First-principles data

Ba<sub>3</sub>P<sub>2</sub> (332) [Ia-3], terminated by 2 Ba (out of Ba<sub>5</sub>P<sub>2</sub>), with Ba, a half-occupied layer of P, Ba, 2 P and Ba beneath, from the bulk band edges; r2SCAN+rVV10; E<sub>vac</sub> − E<sub>VBM</sub>: 2.76 eV
SrGa<sub>2</sub>Sb<sub>2</sub>O<sub>7</sub> (0001) [R32], terminated by a half-occupied layer of O, with Sb beneath, from the bulk band edges; DFT-r2SCAN; E<sub>vac</sub> − E<sub>VBM</sub>: 6.66 eV
HgP<sub>2</sub> (0001) [R3m], Hg-terminated, with P beneath, from the bulk band edges; DFT-HSE06; E<sub>vac</sub> − E<sub>VBM</sub>: 4.81 eV
Y<sub>2</sub>OS<sub>2</sub> (100) [P2<sub>1</sub>/c], S-terminated, with Y beneath, from the bulk band edges; DFT-HSE06; E<sub>vac</sub> − E<sub>VBM</sub>: 5.66 eV
K<sub>2</sub>OsCOBr<sub>5</sub> (011) [Pnma], O-terminated, with KBr beneath, from the bulk band edges; r2SCAN+rVV10; E<sub>vac</sub> − E<sub>VBM</sub>: 6.07 eV
Ba<sub>3</sub>Fe<sub>2</sub>O<sub>6</sub> (101) [I4/mmm], FeO-terminated, with O beneath, from the bulk band edges; DFT-HSE06; E<sub>vac</sub> − E<sub>VBM</sub>: 5.10 eV
WN<sub>2</sub> (111) [Fd-3m], terminated by a half-occupied layer of N, with W beneath, from the bulk band edges; DFT-HSE06; E<sub>vac</sub> − E<sub>VBM</sub>: 6.47 eV
BaSn3O4 [P-62c], (11-20) surface, ending in half a plane of Sn over Sn, half a plane of O, O, half a plane of Sn and BaO, from the bulk band edges; DFT-r2SCAN; E<sub>vac</sub> − E<sub>VBM</sub>: 5.18 eV
Be2Sn2As3P [C2], (11-1) surface, ending in P over BeSn, from the bulk band edges; DFT-HSE06; E<sub>vac</sub> − E<sub>VBM</sub>: 5.40 eV
Ba<sub>2</sub>PdF<sub>6</sub> (100) [Cmce], terminated by a half-occupied layer of Pd, with 2 F beneath, from the bulk band edges; DFT-r2SCAN; E<sub>vac</sub> − E<sub>VBM</sub>: 7.20 eV
LaScF6 [Fm-3m], (100) surface, ending in F over LaScF4, from the bulk band edges; DFT-r2SCAN; E<sub>vac</sub> − E<sub>VBM</sub>: 10.07 eV
CoSF (110) [P2/m], F-terminated, with S beneath, from the bulk band edges; DFT-HSE06; E<sub>vac</sub> − E<sub>VBM</sub>: 6.13 eV
r-BS [R-3m], (0001) surface, ending in S over B, from the bulk band edges; DFT-HSE06; E<sub>vac</sub> − E<sub>VBM</sub>: 5.64 eV
spinel MgCr<sub>2</sub>S<sub>4</sub> (100), terminated by a half-occupied layer of Mg, with 2 S beneath, from the bulk band edges; DFT-HSE06; E<sub>vac</sub> − E<sub>VBM</sub>: 6.46 eV
Cu<sub>2</sub>WO<sub>5</sub> (10-1) [C2/m], O-terminated, with O beneath, from the bulk band edges; DFT-HSE06; E<sub>vac</sub> − E<sub>VBM</sub>: 8.07 eV
La<sub>3</sub>Os<sub>2</sub>O<sub>10</sub> (111) [C2/m], terminated by a half-occupied layer of O, with O, La, OsO, O and O beneath, from the bulk band edges; DFT-HSE06; E<sub>vac</sub> − E<sub>VBM</sub>: 5.84 eV
TiTa<sub>3</sub>O<sub>6</sub> (21-34) [R-3], terminated by TiO<sub>2</sub> (out of TiTa<sub>3</sub>O<sub>6</sub>), with TaO<sub>2</sub> (out of TiTa<sub>3</sub>O<sub>6</sub>), TiTa<sub>2</sub>O<sub>4</sub> (out of TiTa<sub>3</sub>O<sub>6</sub>), Ta<sub>3</sub>O<sub>4</sub> (out of TiTa<sub>3</sub>O<sub>6</sub>) and TiTa<sub>3</sub>O<sub>6</sub> beneath, from the bulk band edges; DFT-HSE06; E<sub>vac</sub> − E<sub>VBM</sub>: 4.13 eV
Sr<sub>2</sub>CuGe<sub>2</sub>O<sub>7</sub> (110) [P-42<sub>1</sub>m], GeO-terminated, with 2 O beneath, from the bulk band edges; DFT-HSE06; E<sub>vac</sub> − E<sub>VBM</sub>: 6.86 eV
CuFe2InSe4 [I-42m], (110) surface, ending in CuInSe2 over Se, from the bulk band edges; DFT-r2SCAN; E<sub>vac</sub> − E<sub>VBM</sub>: 4.73 eV
Zn2InGaO5 [P63/mmc], (11-20) surface, ending in Zn2InGaO5 over Zn2InGaO5, from the bulk band edges; DFT-r2SCAN; E<sub>vac</sub> − E<sub>VBM</sub>: 6.25 eV
cubic RbNiF<sub>3</sub> (100), RbF-terminated, with NiF<sub>2</sub> beneath, from the bulk band edges; DFT-HSE06; E<sub>vac</sub> − E<sub>VBM</sub>: 6.29 eV
Be2SnSiAs4 [I-4], (101) surface, ending in As over Be and As, from the bulk band edges; DFT-r2SCAN; E<sub>vac</sub> − E<sub>VBM</sub>: 5.13 eV
MnF<sub>5</sub> (021) [P2<sub>1</sub>], F-terminated, with a half-occupied layer of F, F, F (out of MnF), a half-occupied layer of F, Mn, a half-occupied layer of F, F, MnF<sub>3</sub> (out of MnF<sub>4</sub>) and F beneath, from the bulk band edges; r2SCAN+rVV10 (remark: The electron affinity lies outside the usual range, so it may be wrong); E<sub>vac</sub> − E<sub>VBM</sub>: 9.62 eV
CaGe<sub>2</sub>O<sub>5</sub> (201) [Pbam], O-terminated, with CaGe<sub>2</sub>O<sub>2</sub> beneath, from the bulk band edges; DFT-HSE06; E<sub>vac</sub> − E<sub>VBM</sub>: 8.35 eV
Ba<sub>2</sub>CuO<sub>3</sub> (101) [Immm], Ba-terminated, with O beneath, from the bulk band edges; DFT-r2SCAN (remark: The ionisation energy lies outside the usual range, so it may be wrong); E<sub>vac</sub> − E<sub>VBM</sub>: 1.56 eV
Ni4TiGeO8 [F-43m], (111) surface, ending in half a plane of Ni over 4 O and Ge, from the bulk band edges; r2SCAN+U; E<sub>vac</sub> − E<sub>VBM</sub>: 4.91 eV
K6CoS4 [P63mc], (10-10) surface, ending in K over 2 K, from the bulk band edges; r2SCAN+rVV10; E<sub>vac</sub> − E<sub>VBM</sub>: 2.16 eV
SrRh<sub>2</sub>O<sub>6</sub> (10-10) [P-31m], terminated by a half-occupied layer of SrO<sub>2</sub>, with Rh beneath, from the bulk band edges; DFT-HSE06; E<sub>vac</sub> − E<sub>VBM</sub>: 5.76 eV
ordered Hg<sub>0.5</sub>Zn<sub>0.5</sub>Se (110) [Pna2<sub>1</sub>], ZnSe-terminated, with ZnSe beneath, from the bulk band edges; DFT-HSE06; E<sub>vac</sub> − E<sub>VBM</sub>: 6.00 eV
Hg2BeTe3 [Cmc21], (110) surface, ending in HgBeTe over Te, from the bulk band edges; r2SCAN+rVV10; E<sub>vac</sub> − E<sub>VBM</sub>: 5.12 eV
Ga<sub>27</sub>As<sub>26</sub>N (10-1) [P1], Ga<sub>8</sub>As<sub>9</sub>-terminated, with Ga beneath, from the bulk band edges; DFT-r2SCAN; E<sub>vac</sub> − E<sub>VBM</sub>: 5.14 eV
Sr2YCu2GaO7 [Ima2], (411) surface, ending in Sr over Cu2O4 (out of Cu2O5) and Y2O, from the bulk band edges; DFT-HSE06; E<sub>vac</sub> − E<sub>VBM</sub>: 5.75 eV